Calculated properties

| Formula | System | Functional | Remark | Minimum Hf–O bond length [angstrom] | Maximum bond distance r<sub>max</sub>(Hf–O) [angstrom] | Minimum Hf–F bond length [angstrom] | Maximum bond distance r<sub>max</sub>(Hf–F) [angstrom] | Bond length between surface Hf and adsorbate F [angstrom] |
|---|---|---|---|---|---|---|---|---|
| F-terminated monoclinic HfO<sub>2</sub>(001) (7.6 bridging F/nm²) | surface Hf atom (bonded to 4 O and 2 F, and to F of the adsorbate; 1.1 Å below the adsorbate-free surface's top heavy atom; one of 2 alike) beside reacted hexafluorobutadiene (split into C4F5 (on Hf and O) and F (on Hf)), coverage 0.95 per nm² | r²SCAN+rVV10 | one of several forms of this termination; the surface is metastable, as it has a lower form; other products may be lower | 1.92 | 2.20 | 2.09 | 2.14 | 2.35 |